DFT results

Calculations on ordered CuTe0.25S0.75 (space group Pmn2_1) with a learned potential, on slabs that it relaxed and DFT didn't yield a mean surface energy γ of the equilibrium morphology (slabs relaxed by ML force field, not by DFT) of 0.43 J/m^2, a Wulff area fraction of the main facet family from slabs relaxed with a machine-learning potential but not with DFT of 23 %, a flatness of the equilibrium crystal shape from slabs relaxed with a machine-learning potential rather than DFT of 1.066, a Wulff shape elongation (MLIP-relaxed slabs, no DFT relaxation) of 1.01 and an ECS sphericity from MLFF-relaxed slabs without DFT relaxation of 0.96. With HSE06 with spin-orbit coupling where it matters, at 300 K, we obtain for wurtzite gallium phosphide (space group P6_3mc) a density of states effective mass of holes calculated with the HSE06 hybrid functional of 0.58 m0.